First-principles data

## a-GeS2, one NH3 molecule, at the bottleneck in one periodic cell, closest contact 2.60 Å between H of the gas and S of the glass, opening centred 2.67 Å from the nearest atom of the undisturbed structure
PBE0-D3(BJ) on r2SCAN+rVV10 geometries results
remark: not checked against measurements; a learned potential made the glass; one of the path's saddles is unconfirmed, so the barrier may be too low; a lower path may be missing
permeation activation energy EP (maximum along the most favorable pathway through the glass, measured from the free gas): -0.08 eV
migration barrier from the lowest-energy site to the highest saddle point on the most favorable path through the glass: 1.29 eV

## a-La2Si2O7, one Ar atom, at one cell's bottleneck, in a ring of 2 La, 4 Si and 6 O atoms, centred 1.58 Å from the nearest atom of the undisturbed glass, closest contact Ar to Si 2.64 Å
r2SCAN+rVV10 results
remark: not checked against measurements; a learned potential made the glass; bonds of the glass change; one of the path's saddles is unconfirmed, so the barrier may be too low
permeation activation energy EP (maximum along the most favorable pathway through the glass, measured from the free gas): 3.16 eV
migration barrier from the lowest-energy site to the highest saddle point on the most favorable path through the glass: 3.03 eV
ZPE correction to the permeation barrier: 0.03 eV

## a-TiSi2O6, one Kr atom
rev-vdW-DF2 on r2SCAN+rVV10 geometries results
remark: not checked against measurements; a learned potential made the glass
median permeation activation energy EP (5 cells, maximum along the most favorable pathway through the glass, measured from the free gas): 2.00 eV

## amorphous ZnSnO3, one Ne atom, at one cell's bottleneck, in a ring of 4 Sn, 1 Zn and 5 O atoms, centred 1.63 Å from the nearest atom of the undisturbed glass, closest contact Ne to O 2.20 Å
r2SCAN on r2SCAN+rVV10 geometries results
remark: not checked against measurements; a learned potential made the glass; the energy may include a settling of the glass
permeation activation energy EP (maximum along the most favorable pathway through the glass, measured from the free gas): 2.28 eV

## a-GeSe2, one CO2 molecule, at the bottleneck in one periodic cell, closest contact 2.85 Å between O of the gas and Se of the glass, opening centred 2.62 Å from the nearest atom of the undisturbed structure
r2SCAN+rVV10 results
remark: not checked against measurements; a learned potential made the glass; the top is approximate, as no saddle converged
permeation activation energy EP (maximum along the most favorable pathway through the glass, measured from the free gas): 0.17 eV
migration barrier from the lowest-energy site to the highest saddle point on the most favorable path through the glass: 0.55 eV
ZPE correction to the permeation barrier: 0.02 eV

## a-ZrSiO4, one triplet O2 molecule, at one cell's bottleneck, in a ring of 3 Zr, 2 Si and 5 O atoms, centred 1.95 Å from the nearest atom of the undisturbed glass, closest contact O to O 2.35 Å
PBE0-D3(BJ) on r2SCAN+rVV10 geometries results
remark: not checked against measurements; a learned potential made the glass; bonds of the glass change; the search can miss sites where the gas takes an electron or reacts
permeation activation energy EP (maximum along the most favorable pathway through the glass, measured from the free gas): 1.91 eV
migration barrier from the lowest-energy site to the highest saddle point on the most favorable path through the glass: 1.72 eV

## a-Hf2Si2O5N2, one H2O molecule, at one cell's bottleneck, in a ring of 2 Hf, 4 Si, 1 N and 5 O atoms, centred 1.72 Å from the nearest atom of the undisturbed glass, closest contact H to O 1.38 Å
r2SCAN+rVV10 results
remark: not checked against measurements; a learned potential made the glass; for the intact gas, which may also react with the glass
permeation activation energy EP (maximum along the most favorable pathway through the glass, measured from the free gas): 0.92 eV
migration barrier from the lowest-energy site to the highest saddle point on the most favorable path through the glass: 1.81 eV
ZPE correction to the permeation barrier: 0.12 eV

## amorphous CaMgSi2O6, one N2 molecule
PBE0-D3(BJ) on r2SCAN+rVV10 geometries results
remark: not checked against measurements; a learned potential made the glass; in some cells a lower path may be missing
median permeation activation energy EP (5 cells, maximum along the most favorable pathway through the glass, measured from the free gas): 2.02 eV
diffusion energy barrier ΔE_diff (top of the easiest pathway through the glass, with the lowest-energy site as zero), median value for 5 cells: 2.13 eV

## a-GeO2, one He atom
r2SCAN+rVV10 results
remark: not checked against measurements; a learned potential made the glass
median permeation activation energy EP (5 cells, maximum along the most favorable pathway through the glass, measured from the free gas): 0.17 eV
ZPE-corrected permeation barrier (highest point on the lowest-barrier path through the glass, relative to the free gas, median of 5 cells): 0.21 eV
diffusion energy barrier ΔE_diff (top of the easiest pathway through the glass, with the lowest-energy site as zero), median value for 5 cells: 0.21 eV
diffusion barrier height ΔE‡ + ΔZPE (highest point of the easiest path through the glass minus the lowest site, median of 5 cells): 0.23 eV

## a-ZrO2, one triplet O2 molecule, at one cell's bottleneck, in a ring of 4 Zr and 4 O atoms, centred 1.69 Å from the nearest atom of the undisturbed glass, closest contact O to O 2.18 Å
PBE0-D3(BJ) on r2SCAN+rVV10 geometries results
remark: not checked against measurements; a learned potential made the glass; bonds of the glass change; the search can miss sites where the gas takes an electron or reacts; for the intact gas, which may also react with the glass; the gas is partly an ion, which semilocal DFT favours; some of the gas's spin passes to the glass; a lower path may be missing
permeation activation energy EP (maximum along the most favorable pathway through the glass, measured from the free gas): 4.74 eV
migration barrier from the lowest-energy site to the highest saddle point on the most favorable path through the glass: 3.67 eV

## a-WO3, one Ar atom, at the bottleneck in one periodic cell, closest contact 2.97 Å between Ar of the gas and O of the glass, opening centred 2.71 Å from the nearest atom of the undisturbed structure
rev-vdW-DF2 on r2SCAN+rVV10 geometries results
remark: not checked against measurements; a learned potential made the glass; its cells are open ones, with large voids; a lower path may be missing; the top is approximate, as no saddle converged
permeation activation energy EP (maximum along the most favorable pathway through the glass, measured from the free gas): -0.07 eV
migration barrier from the lowest-energy site to the highest saddle point on the most favorable path through the glass: 0.15 eV

## a-SnO2, one Ne atom, at one cell's bottleneck, in a ring of 4 Sn and 4 O atoms, centred 0.65 Å from the nearest atom of the undisturbed glass, closest contact Ne to O 2.18 Å
rev-vdW-DF2 on r2SCAN+rVV10 geometries results
remark: not checked against measurements; a learned potential made the glass; bonds of the glass change
permeation activation energy EP (maximum along the most favorable pathway through the glass, measured from the free gas): 3.29 eV
migration barrier from the lowest-energy site to the highest saddle point on the most favorable path through the glass: 2.41 eV

## a-LaAlO3, one Ne atom, at one cell's bottleneck, in a ring of 1 Al, 3 La and 4 O atoms, centred 1.68 Å from the nearest atom of the undisturbed glass, closest contact Ne to O 2.40 Å
rev-vdW-DF2 on r2SCAN+rVV10 geometries results
remark: not checked against measurements; a learned potential made the glass; bonds of the glass change
permeation activation energy EP (maximum along the most favorable pathway through the glass, measured from the free gas): 1.68 eV

## a-MgSiO3, one N2 molecule, at the bottleneck in one periodic cell, closest contact 2.15 Å between N of the gas and Mg of the glass, opening centred 1.22 Å from the nearest atom of the undisturbed structure
rev-vdW-DF2 on r2SCAN+rVV10 geometries results
remark: not checked against measurements; a learned potential made the glass; bonds of the glass change; counted from a lower form of the glass
permeation activation energy EP (maximum along the most favorable pathway through the glass, measured from the free gas): 3.00 eV
migration barrier from the lowest-energy site to the highest saddle point on the most favorable path through the glass: 3.17 eV

## a-SiO_x with x = 1.75 (simulation cell: Si40O70), one triplet O2 molecule, at one cell's bottleneck, in a ring of 7 Si and 7 O atoms, centred 1.99 Å from the nearest atom of the undisturbed glass, closest contact O to O 2.49 Å
rev-vdW-DF2 on r2SCAN+rVV10 geometries results
remark: not checked against measurements; the glass is a bond-switching model; the search can miss sites where the gas takes an electron or reacts
permeation activation energy EP (maximum along the most favorable pathway through the glass, measured from the free gas): 0.83 eV
migration barrier from the lowest-energy site to the highest saddle point on the most favorable path through the glass: 1.12 eV

## a-Na2Si2O5, one N2 molecule, at one cell's bottleneck, in a ring of 4 Na, 3 Si and 7 O atoms, centred 1.28 Å from the nearest atom of the undisturbed glass, closest contact N to Na 2.48 Å
r2SCAN+rVV10 results
remark: not checked against measurements; a learned potential made the glass; bonds of the glass change; a lower path may be missing
permeation activation energy EP (maximum along the most favorable pathway through the glass, measured from the free gas): 1.42 eV
migration barrier from the lowest-energy site to the highest saddle point on the most favorable path through the glass: 1.46 eV
ZPE correction to the permeation barrier: 0.05 eV

## a-Ta2O5, one triplet O2 molecule, at one cell's bottleneck, in a ring of 6 Ta and 6 O atoms, centred 1.8 Å from the nearest atom of the undisturbed glass, closest contact O to O 2.25 Å
PBE0-D3(BJ) on r2SCAN+rVV10 geometries results
remark: not checked against measurements; a learned potential made the glass; bonds of the glass change; the search can miss sites where the gas takes an electron or reacts; the barrier is only a lower bound for its path; one of the path's saddles is unconfirmed, so the barrier may be too low; a lower path may be missing
permeation activation energy EP (maximum along the most favorable pathway through the glass, measured from the free gas): 3.58 eV
migration barrier from the lowest-energy site to the highest saddle point on the most favorable path through the glass: 3.02 eV